Computed values

At the DFT (r2SCAN) level, the (301) surface of Pd₄Pt₄Cd intermetallic in I4/mmm shows a WF of 5.25 eV.